Calculations on a substitutional selenium impurity (site 3 of 4) in iodine (space group C2, #5) (1 in every 24 substituted) with HSE06+D3(BJ) (remark: doubtful: it includes the strain energy of another functional's geometry) yield a substitution energy of 1.12 eV. With WC, we obtain for Mn substituting for Cu in RhCuSe4 (space group P2/m) (1 in 4) (remark: doubtful: it includes the strain energy of another functional's geometry) a substitution energy of -0.91 eV. Calculations on Fe substituting for Mn in CoMnO3 (space group R-3) (1 in 8) with r2SCAN+rVV10 (remark: doubtful: it includes the strain energy of another functional's geometry) yield a substitution energy of 1.82 eV. Calculations on magnesium-site vanadium (6-fold site) in magnesium orthotitanate (space group P4_122, #91) (1 in every 8 substituted) with r2SCAN yield a substitution energy of 1.18 eV. Calculations on Pt substituting for In in YInO3 (space group P63cm) (1 in 6) with r2SCAN+rVV10 (remark: doubtful: it includes the strain energy of another functional's geometry) yield a substitution energy of 4.63 eV. Calculations on Ni substituting for Pt (14-fold site) in Mg4Pt3 (space group R-3m) (1 in 12) with MACE-MPA-0 (machine-learned potential) yield a substitution energy of 1.31 eV. With PBEsol, we obtain for germanium-site silicon in spinel magnesium orthogermanate (1 in every 8 substituted) a substitution energy of -2.96 eV. With HSE06, we obtain for gallium-site aluminum in Ga4GeSb2Te (space group I-42m, #121) (1 in every 16 substituted) (remark: doubtful: it includes the strain energy of another functional's geometry) a substitution energy of -0.05 eV.